| compound | space group | case | functional | remark | result |
|---|---|---|---|---|---|
| monoclinic gallia | - | gallium-site vacancy next to gallium-site magnesium (VGa–MgGa), first Ga site 4-coordinate by O, mean 1.84 Å, second Ga site 4-coordinate by O, mean 1.84 Å, spin-only moments 2 μB (charge +2) and 1 μB (charge +1) | HISS | the same atoms are lower as another defect; such values missed their lab check | emission width at 0 K (electron capture at charge +2) 0.62 eV |
| wurtzite AlN | P63mc | Ga on Al's site next to a vacancy of N, net spin 0 μB at charge +3 and 1 μB at charge +2 | r2SCAN | such values missed their lab check | emission width at 0 K (electron capture at charge +3) 0.53 eV |
| cubic Sc2O3 | Ia-3 | vacancy of Sc, on the Sc site with 6 O neighbours at a mean 2.12 Å, net spin 1 μB at charge -2 and 0 μB at charge -3 | HSE06 | one charge is never the lowest (negative U); such values missed their lab check | emission width at 0 K (electron capture at charge -2) 0.65 eV |
| 4H-SiC | P63mc | interstitial Ru, net spin 0 μB at charge +2 and 1 μB at charge +1 | DD-r2SCAN | such values missed their lab check | emission width at 0 K (hole capture at charge +1) 0.42 eV |
| Si (silicon) | - | carbon interstitial defect next to antimony on a lattice site (C_{i}–Sb_{Si}), total magnetic moment 1 μB for q = 0 and 0 μB for q = -1 | DD-r2SCAN | such values missed their lab check | emission width at 0 K (hole capture at charge -1) 0.11 eV |
| cubic boron arsenide | F-43m, cubic | boron-site titanium (TiB), total magnetic moment 1 μB for q = 0 and 2 μB for q = -1 | DD-r2SCAN | such values missed their lab check | emission width at 0 K (electron capture at charge 0) 0.07 eV; emission width at 0 K (hole capture at charge -1) 0.07 eV |
| HfSiO4 | I41/amd | Sn on Hf's site, net spin 1 μB at charge -1 and 0 μB at charge -2 | DD-r2SCAN | one charge is never the lowest (negative U); such values missed their lab check | emission width at 0 K (electron capture at charge -1) 0.65 eV; emission width at 0 K (hole capture at charge -2) 0.63 eV |
| sinoite (disilicon dinitride oxide) | - | silicon-site chromium (CrSi), total magnetic moment 2 μB for q = 0 and 3 μB for q = -1 | r2SCAN | such values missed their lab check | emission width at 0 K (electron capture at charge 0) 0.60 eV; emission width at 0 K (hole capture at charge -1) 0.60 eV |
| wurtzite ZnO | P63mc | Au on Zn's site, net spin 1 μB at charge 0 and 0 μB at charge -1 | HISS | such values missed their lab check | emission width at 0 K (hole capture at charge -1) 0.36 eV |
| ordered Hf0.5Zr0.5O2 | Pc, monoclinic | oxygen-site vacancy next to hafnium-site silicon (VO–SiHf), O site, 2 Hf + 1 Zr neighbours at a mean 2.11 Å, net moment 1 μB at charge -1 and 0 μB at charge -2 | DD-r2SCAN | it has rearranged away from the named sites; a lower electronic state was found; the host also self-traps holes; such values missed their lab check | emission width at 0 K (hole capture at charge -2) 0.48 eV |
| BN (boron nitride) | F-43m, cubic | hydrogen interstitial defect (H_{i}), total spin moment of 1 μB in the 0 charge state and 0 μB in the -1 charge state, with a metastable structure in the 0 charge state | HISS | such values missed their lab check | emission width at 0 K (electron capture at charge 0) 0.56 eV; emission width at 0 K (hole capture at charge -1) 0.86 eV |
| InGaZnO4 (IGZO) | P2/m, monoclinic | indium-site tungsten next to gallium-site tin (WIn–SnGa), with an ordered cation distribution, In sublattice site surrounded by 6 O at 2.19 Å on average, net spin moment 1 μB when the charge is +3 and 2 μB when it is +2 | HISS | the same atoms are lower as another defect; the pair isn't bound at some charges; such values missed their lab check | emission width at 0 K (hole capture at charge +2) 0.47 eV |
| zinc-blende SiGe | F-43m | C on Si's site next to interstitial H, an ordered alloy, net spin 1 μB at charge 0 and 0 μB at charge -1, in a metastable form at charge -1 | HSE06 | the same atoms are lower as another defect; such values missed their lab check | emission width at 0 K (hole capture at charge -1) 0.15 eV |
| C (carbon) | Fd-3m, cubic | hydrogen interstitial defect next to silicon on a lattice site (H_{i}–Si_{C}), total spin moment of 1 μB in the 0 charge state and 0 μB in the -1 charge state, with a metastable structure in the 0 charge state | HSE06 | the pair isn't bound at some charges; such values missed their lab check | emission width at 0 K (electron capture at charge 0) 0.39 eV; emission width at 0 K (hole capture at charge -1) 0.42 eV |
| MgO | Fm-3m | Re on Mg's site, net spin 1 μB at charge +4 and 2 μB at charge +3 | DD-r2SCAN | an unsure charge correction; such values missed their lab check | emission width at 0 K (electron capture at charge +4) 0.75 eV |
| rutile titania | P42/mnm, tetragonal | titanium-site ruthenium (RuTi), total magnetic moment 1 μB for q = -1 and 0 μB for q = -2 | DD-r2SCAN | depends on the cell's size; the host also self-traps holes; such values missed their lab check | emission width at 0 K (hole capture at charge -2) 0.44 eV |